Compound, Symmetry, Case, Method, Result
(100)-oriented Ir2TiCaGe surface, I-4m2, 6.0 Å slab, HSE12s, workfunction 3.71 eV
ZrTa2C, Cmmm, -, GGA-PBEsol, mean density of states in a window of roughly ±0.2 eV centred on EF 0.501 states/eV per atom; average Fermi velocity 3.849 10⁵ m/s
Zn3LaN3, P63/mmc, "neutral vacancy on the Zn sublattice (V_Zn) (3-fold site), 42-atom host supercell, chemical potentials taken from the elemental phases", r²SCAN, formation energy 3.59 eV
(110)-oriented GaInLaCa surface, F-43m, 10.7 Å slab, HSE, workfunction 3.20 eV